Computed values

Au3Sn2Sb2 (C2/m, monoclinic); r2SCAN; density of states within about 0.4 eV of the Fermi level 0.403 states/eV per atom
Sr2Cu3Ga4Ge (P-4m2, tetragonal), point defect Sn_{Ge}, 1 in every 4 substituted; r2SCAN+rVV10; density of states within about 0.4 eV of the Fermi level 0.368 states/eV per atom